Computed values

AgAuBr₄ in C2/c
functional: r2SCAN+rVV10
magnetic moment per atom: 0.0 μB per atom

Br₄CrCs₂ in Cmce
functional: r2SCAN+U+rVV10
remark: the magnetic order is undecided
maximum magnetic moment on an individual atom: 3.60 μ_B
magnetisation μ0M: 0.18 T
energy by which FM order is favored over the best competing order: 0.0 meV per magnetic atom

NaTl-type InNa
functional: DFT (r2SCAN)
mass density: 4.66 g/cm3
energy relative to the most stable decomposition products: -25 meV/atom
cohesive energy: 1.99 eV per atom
DOS(EF): 0.14 per eV per atom
expt.: density 4.7 g/cm³ (B32)

RhSbSe3 in Pnma
functional: hybrid DFT (HSE06)
calculated Eg (direct): 1.32 eV